With r2SCAN+DMFT at 600 K with no U on the anions, we obtain for triclinic nickel(II) metavanadate a photon energy at which an insulator's absorption reaches 5 per μm by DMFT of 2.6 eV, a solar absorptance of a 200 nm film by DMFT of 16.7 %, an absorption coefficient at 633 nm by DMFT of 0.0 per μm, a reflectance at 633 nm by DMFT of 20 % and a gap of the paramagnet in DMFT's optics of 2.3 eV.